Computed values

When Y₄Ir₂Pd (C2/m, No. 12) is calculated with LDA, the density of states within about 0.4 eV of the Fermi level is 0.544 states/eV per atom.
We ran r²SCAN on the neutral Pd_{Cu} defect (site 2 of 3) in Sr₂PdCu₄Sb₃ (P4̄m2, No. 115) (30-atom supercell) and found that its density of states within about 0.4 eV of the Fermi level is 0.312 states/eV per atom.
We ran HSE06 on the neutral V_{Cu} defect (next to 1 Cu and 2 Si) in Y₃Cu₄Si₂ (C2/m, No. 12) (27-atom supercell) and found that its density of states within about 0.4 eV of the Fermi level is 0.345 states/eV per atom.
When VNiGe (Pnma, No. 62) is calculated with HSE06, the density of states within about 0.4 eV of the Fermi level is 0.509 states/eV per atom.
We ran rMS-RPBEl on the neutral Sn_{In} defect in InNiSn (F4̄3m, No. 216) (24-atom supercell) and found that its density of states within about 0.4 eV of the Fermi level is 0.374 states/eV per atom.
When the Hf_{Y} defect in YSc₂Pd₄In (R3̄m, No. 166) (1 in every 4 substituted) is calculated with HISS, the density of states within about 0.4 eV of the Fermi level is 0.423 states/eV per atom.
We ran rMS-RPBEl on the Zr_{La} defect in CaLa₂Ag₆ (P6/mmm, No. 191) (1 in every 6 substituted) and found that its density of states within about 0.4 eV of the Fermi level is 0.677 states/eV per atom.
When Ti₃VC₃N (Cm, No. 8) is calculated with PBEsol, the density of states within about 0.4 eV of the Fermi level is 0.333 states/eV per atom.
We ran HISS on Y₁₅TaIr₁₂Au₄ (I4mm, No. 107) and found that its density of states within about 0.4 eV of the Fermi level is 0.415 states/eV per atom.
We ran optB88-vdW on Nb4W5 (I4/mmm) and found that its density of states within about 0.4 eV of the Fermi level is 0.623 states/eV per atom.
When a neutral Pd vacancy (site 2 of 4) in Pd9AuIn2 (P4/mmm) (24-atom cell) is calculated with PBEsol, the density of states within about 0.4 eV of the Fermi level is 0.802 states/eV per atom.
We ran PBEsol on a neutral Rh vacancy in TaRh2Ga (P4/mmm) (32-atom cell) and found that its density of states within about 0.4 eV of the Fermi level is 0.510 states/eV per atom.
When La₃Fe₂Sb₃O₁₄ (R3̄m, No. 166) is calculated with BEEF-vdW, the density of states within about 0.4 eV of the Fermi level is 0.204 states/eV per atom, the spin polarisation near the Fermi level is -97.39 % and the largest spin moment on one atom is 3.686 μB.
When the Pd_{Fe} defect in L12 Fe₃Al (x_Pd = 4.17%) is calculated with r²SCAN, the density of states within about 0.4 eV of the Fermi level is 0.472 states/eV per atom, the spin polarisation near the Fermi level is -43.90 %, the net spin moment of the cell is 55.93 μB and the largest spin moment on one atom is 2.607 μB.
We ran TM on the Si_{Mo} defect in cubic perovskite BaMoO₃ (Pm3̄m, No. 221) (1 in every 8 substituted) and found that its density of states within about 0.4 eV of the Fermi level is 0.366 states/eV per atom.
When CdIn₈ (I4/mmm, No. 139) is calculated with LDA, the density of states within about 0.4 eV of the Fermi level is 0.426 states/eV per atom.
When AuCu₂Zn (P4/mmm, No. 123) is calculated with r2SCAN+SOC, the density of states within about 0.4 eV of the Fermi level is 0.297 states/eV per atom.
When Ti₄Ir₃ (P1̄, No. 2) is calculated with LDA, the density of states within about 0.4 eV of the Fermi level is 0.847 states/eV per atom.
We ran WC on the Ru_{Sn} defect (10-fold site) in Pt₂Sn₃ (P6₃/mmc, No. 194) (x_Ru = 16.7%) and found that its density of states within about 0.4 eV of the Fermi level is 0.649 states/eV per atom.
We ran r²SCAN on the Pb_{Bi} defect (site 2 of 2) in La₄Bi₃Te (I4/mmm, No. 139) (x_Pb = 16.7%) and found that its density of states within about 0.4 eV of the Fermi level is 0.257 states/eV per atom.
We ran r2SCAN+D3(BJ)+SOC on the neutral V_{Hf} defect (next to 2 S and 4 Se) in a sheet of Hf₂TaSSe₅ (27-atom supercell) (remark: doubtful) and found that its density of states within about 0.4 eV of the Fermi level is 0.245 states/eV per atom.
We ran PBEsol on a neutral Sn vacancy in SnSi5 (Cmc21) (36-atom cell) and found that its density of states within about 0.4 eV of the Fermi level is 0.173 states/eV per atom.
When Ta₃IrRu₃Al (I4mm, No. 107) is calculated with optB86b-vdW, the density of states within about 0.4 eV of the Fermi level is 0.571 states/eV per atom.
We ran PBEsol on the neutral Cᵢ defect in TiMnPd₁₄ (P4/mmm, No. 123) (32-atom supercell) and found that its density of states within about 0.4 eV of the Fermi level is 0.932 states/eV per atom, its spin polarisation near the Fermi level is 0.53 % and its largest spin moment on one atom is 3.779 μB.